Calculated properties

| Formula | System | Functional | Remark | min. harmonic freq. in the band [cm⁻¹] | Highest harmonic frequency in the band [cm⁻¹] | Vibrational wavenumber (harmonic, probing field normal to the surface) [cm⁻¹] | Harmonic IR band position for light polarized parallel to the surface [cm⁻¹] |
|---|---|---|---|---|---|---|---|
| α-cristobalite SiO2(101) surface with 4.9 single silanol groups per nm² | band of the Si-O stretch of OH bonded to Si (mixed with the motion of the slab's own bonds; 4 modes per cell) at the reacting site before the step Mg-O-H* + HfCl4 → Mg-O-HfCl3* + HCl (earlier: MgCp2 binds at O-H and loses Cp as CpH, then H2O replaces the grafted group's Cp with OH, releasing CpH), 1.6 nm² cell | r²SCAN+rVV10 | such values missed their lab check in r2SCAN+rVV10; other bonds also changed, which the equation doesn't show | 888 | 922 | 919 | 898 |